Calculated properties

formula & functional & remark & result \\
\hline
Ti2AlN(0001) with an YSe(100) overlayer & r2SCAN+rVV10 & - & work of separation 2.19 J/m²; shortest distance across 2.62 Å; contact potential -2.08 eV \\
ZnO(11-20) with a Pt2Si(112) overlayer & r2SCAN+rVV10 & this method failed a lab check: work of separation & work of separation 1.56 J/m² \\
I-42d CdGeAs2(100) on F-43m CdS(100), fit 2 & r2SCAN+rVV10 & - & work of separation 1.73 J/m²; shortest distance across 2.34 Å; interface dipole -1.66 eV \\
WO3(001) with a TiRe(111) overlayer & r2SCAN+rVV10 & this method failed a lab check: work of separation & work of separation 2.67 J/m² \\
I41md NbAs(103) on I-42d ZnCN2(110) & r2SCAN+rVV10 & this method failed a lab check: work of separation & work of separation 0.49 J/m² \\
Ag2SO4(011) with a LaRhO3(001) overlayer & r2SCAN+rVV10 & - & work of separation 1.42 J/m²; shortest distance across 2.22 Å; interface dipole 0.22 eV \\
CaMnO3(010) with a ZnGeP2(100) overlayer & r2SCAN+rVV10 & - & work of separation 1.78 J/m²; shortest distance across 1.86 Å; interface dipole -1.88 eV \\
P4mm BaTiO3(110) on Fd-3m MgAl2O4(110) & r2SCAN+rVV10 & - & work of separation 2.70 J/m²; shortest distance across 1.83 Å; interface dipole -0.57 eV \\
CdP2(100) with a BaSrTi2O6(100) [perovskite (110)] overlayer & r2SCAN+rVV10 & - & work of separation 0.62 J/m²; shortest distance across 1.59 Å; interface dipole 0.26 eV \\
Pm-3m Ti3AlN(100) on Fd-3m NdMg2(100) & r2SCAN+rVV10 & - & work of separation 1.97 J/m²; shortest distance across 2.77 Å; contact potential 1.10 eV \\
HfS2(0001) with a ZnSiN2(100) overlayer & r2SCAN+rVV10 & - & work of separation 0.45 J/m²; shortest distance across 1.84 Å; interface dipole -0.06 eV \\
Cs2PtCl6(111) with a CrGeTe3(0001) overlayer & r2SCAN+rVV10 & - & work of separation 0.20 J/m²; shortest distance across 3.77 Å; interface dipole 0.29 eV \\